Simulation summary

Within r2SCAN+D3(BJ), Au2SiSe3 [Cmc21, orthorhombic] is found to have a calculated lowest direct band-gap energy E_dir of 1.655 eV.
Within AM05, CuTi2 [Fmmm, orthorhombic] is found to have a calculated energy gap of 0.00 eV.
Within DFT-r2SCAN, AlKGeO4 [I-4, tetragonal] (with the lattice vectors of KAlSiO4) is found to have an average nearest-neighbor distance of 1.866 angstrom and an average Ge-site bond length (4 nearest neighbors) of 1.735 angstrom.
Within DFT (LDA), PtCs2H6 [Fm-3m, cubic] is found to have a V/N of 18.2 A^3/atom.
Within DD-RSH-CAM, Li2KRbSe2 [P4mm, tetragonal] (biaxially strained by -3% in the (110) plane) is found to have a calculated lowest direct band-gap energy E_dir of 4.588 eV.
Within SevenNet-l3i5 (machine-learned potential), Y2SnN [R-3m] is found to have an E_f of -1.22 eV/atom.
Within DFT-r2SCAN, GaZn2Ti3 [P-3m1, trigonal] (with the lattice vectors of Sc3Zn2Ga) is found to have a D(E) averaged from about 0.2 eV below to about 0.2 eV above E_F of 0.908 states/eV per atom, a direction-averaged ω_p of 2.557 eV, an intraband plasma frequency ω_p (E ∥ ab) of 2.497 eV, a free-carrier plasma energy in the c direction of 2.672 eV, a product of resistivity and electron mean free path, averaged over directions of 18.25 10⁻¹⁶ Ω m² and a ρ_0λ within the basal plane of 18.91 10⁻¹⁶ Ω m².
H3F2 [P1, triclinic] (at a pressure of 3 GPa) was studied in r2SCAN+D3(BJ), where its density ρ equals 1.652 g/cc, its average nearest-neighbor distance equals 0.941 angstrom, its minimum first-shell distance around H equals 0.740 angstrom and its volume change equals -26.02 %.
Hg3Cd3S2Se4 [P3m1, trigonal] was studied in Stillinger-Weber (force field), where its VRH shear modulus G equals 26.62 GPa, its Young's modulus E in the Hill approximation equals 68.94 GPa, its elastic stiffness constant C11 equals 94.18 GPa, its elastic stiffness constant C12 equals 39.15 GPa, its elastic stiffness constant C13 equals 35.04 GPa and its elastic stiffness constant C33 equals 97.49 GPa.
Within HSEsol, Hf2MoRu [P4/mmm] is found to have a calculated energy gap of 0.00 eV.
MgYNi2Ga2 [P-3m1] was studied in DFT-PBEsol, where its bulk modulus B_0 equals 101 GPa.
Within DFT-PBEsol, CaMgAg4 [F-43m] is found to have a lowest optical-branch frequency at the BZ center (negative for an imaginary mode) of 51.49 1/cm, an electron-phonon coupling strength λ of 0.333 and an electronic MFP λ_e (T = 300 K) of 11.13 nm.
BeCd3Se2Te2 [Pmm2] was studied in DFT-PBEsol (remark: without LO-TO splitting), where its highest optical phonon frequency at Γ equals 436 1/cm.
In2GaAlP4 [Pm] was studied in LAK, where its E_f equals -0.53 eV/atom.
Within PBEsol+SOC, Al2AgCo2 [Cm, monoclinic] is found to have a net magnetization of 0.32 Bohr magnetons per atom.
AgCs2Sb [Cmcm, orthorhombic] was studied in DFT-PBEsol, where its bulk modulus B_0 equals 15 GPa.